{"formula": "Nb₄O₅", "sg": "P4₂/nmc, No. 137", "case": "(0 0 1) facet, 9.6 Å slab", "xc": "SG4", "density of states within about 0.2 eV of the Fermi level [states/eV per atom]": 0.386}
{"formula": "Mg₃ZnIn₂", "sg": "P4/mmm, No. 123", "case": "(1 1 0) facet, 8.9 Å slab", "xc": "mTASK", "density of states within about 0.2 eV of the Fermi level [states/eV per atom]": 0.309}
{"formula": "Mg₂Zn₃S₂Te₃", "sg": "Cm, No. 8", "case": "neutral Te vacancy (site 2 of 3), 30 atoms per supercell, pure elements as reference", "xc": "LDA", "remark": "doubtful: it includes the strain energy of another functional's geometry", "formation energy [eV]": 2.58}
{"formula": "Hg₃Zn₂Te₅", "sg": "R3m, No. 160", "case": "(11-20) facet, 6.7 Å slab", "xc": "HISS", "calculated band gap [eV]": 2.01}
{"formula": "Ir₃InAl₂", "sg": "P4/mmm, No. 123", "xc": "PET-MAD-S 1.6 (machine-learned potential)", "volume [Å³/atom]": 14.6}
{"formula": "Ag₃NbS₂Se₂", "sg": "Cmm2, No. 35", "case": "Mo atom occupying a Nb lattice site, 1 out of 4", "xc": "DD-r2SCANH", "remark": "doubtful", "calculated widest gap near the Fermi level [eV]": 1.615, "calculated gap between filled and empty levels [eV]": 1.615}
{"formula": "NbRhAu", "sg": "I4mm, No. 107", "case": "(1 1 0) facet, 7.1 Å slab", "xc": "r2SCAN+SOC", "surface energy [J/m2]": 1.64}
{"formula": "InTe", "sg": "R-3m", "case": "sheet, 2 layers", "xc": "HSE06+D3", "cleavage energy [J/m2]": 0.17}